Calculated properties

AM05 run on Ti3MoRh2 (P-3m1), (10-10) surface, 11.3 Å film (remark: doubtful: it includes the strain energy of another functional's geometry) finished: surface energy = 2.89 J/m2